First-principles data

compound & symmetry & system & theory & VBM depth below vacuum [eV] \\
\hline
Sn₂SSe & - & nanosheet & DFT-LDA & 4.30 \\
TaVO5 & P21/m & (010) surface, 3.7 Å film & GGA-PBEsol & 6.90 \\